DFT results

We ran HSE06 on FeMnPtPd2Ni3 in Pm (at 3 GPa) (remark: doubtful: the cell isn't fully relaxed) and found that its theoretical bandgap energy is 0.0 eV. When TaSn3S2Se6 in P3m1, trigonal (at 3 GPa) is calculated with HSE06+D3(BJ), the theoretical bandgap energy is 0.0 eV. When La4BiS7 in P-4m2, tetragonal (at 4 GPa) is calculated with r²SCAN, the theoretical bandgap energy is 0.0 eV. When TiMnPdCd in Pmmm, orthorhombic is calculated with optB88-vdW (remark: doubtful), the theoretical bandgap energy is 0.0 eV. When ordered Al0.5Ga0.5B2 in Immm, orthorhombic is calculated with PBEsol, the theoretical bandgap energy is 0.0 eV. We ran evGW0@r2SCAN on AlGaSSe2 in Cm, monoclinic (Cm order with 57% unlike pairs) and found that its theoretical bandgap energy is 3.4 eV. When Nb9AsO25 in P4/n, tetragonal (-3% uniaxial strain along [110]) is calculated with HSE06, the theoretical bandgap energy is 3.8 eV. When Hg4SSe2Te in P-4m2, tetragonal (on the lattice of Cd4SSe2Te) is calculated with r²SCAN, the theoretical bandgap energy is 0.0 eV. When SnCd3SeTe3 in Amm2 is calculated with r2SCAN-L, the theoretical bandgap energy is 0.2 eV. We ran HSE06 on LiLa2O3H in Immm, orthorhombic and found that its theoretical bandgap energy is 3.2 eV. We ran HSE06 on AlMo3 in Fm-3m, cubic and found that its theoretical bandgap energy is 0.0 eV. Experimentally, AlMo3 (A15, Pm-3n) has a band gap of 0 eV (a metal, no gap). When Mn2Co3Au3 in Pmmm, orthorhombic is calculated with HISS (remark: doubtful: it relaxed to a cell whose proportions differ from the given one's by over 8%), the theoretical bandgap energy is 0.0 eV. When MnCo4Pd in P2/m, monoclinic is calculated with r²SCAN, the theoretical bandgap energy is 0.0 eV. When CaMgZn2Al2 in P-3m1 is calculated with HSEsol, the theoretical bandgap energy is 0.0 eV. When In3Ga2AsSb4 in R3m, rhombohedral (+1% biaxial strain in the (0001) plane) is calculated with r2SCAN+rVV10, the theoretical bandgap energy is 0.0 eV. When ScRu2 in Fd-3m, cubic is calculated with HSE06, the theoretical bandgap energy is 0.0 eV. As measured, ScRu2 (C14, P63/mmc) has a band gap of 0 eV (a metal, no gap).